First-principles data

Calculations on monoclinic In₆BiPt₃ (space group #8) with DFT (PBEsol) (remark: doubtful: the cell and its end members may not have kept one structure) yield an energy of mixing from In3Bi2 and In3Pt2 in the P-3m1 structure of 91.58 meV/atom.